α-cristobalite SiO2(101) with 4.9 single silanols per nm², reaction O-SnBr3* + H2O → O-SnBr2(OH)* + HBr (co-reactant's ligand exchange; following O-H* + SnBr4 → O-SnBr3* + HBr; the grafted Sn is bonded to one O of the surface), 1.63 nm² cell | transition-state theory on rev-vdW-DF2//r²SCAN+rVV10 (remark: r2SCAN+rVV10 missed its lab check on barriers; the products lie above the transition state) | log10 of the rate constant of crossing the barrier in s⁻¹ (from the adsorbed state, 300 °C): 4.0 | log10 of the rate constant of crossing the barrier in s⁻¹ (from the adsorbed state, 400 °C): 5.2